DFT results

Crystal; Space group; Case; Theory; Density of electronic states g(E) within roughly 0.4 eV on either side of the Fermi level [states/eV per atom]; Spin polarization P close to the Fermi level [%]; net μ_spin per cell [μ_B]; Largest local spin magnetic moment μ_spin [μ_B]
Hf3VZn8; Cm, monoclinic; Al at the Zn position (site 2 of 4), site fraction 1/24; HSE; 0.349; -2.23; 4.134; 2.866
Fe3Pt4Ni5; P-4m2; neutral Pt vacancy (next to 4 Fe and 8 Ni), 48-atom cell; r²SCAN; 0.594; -52.92; 61.15; 3.430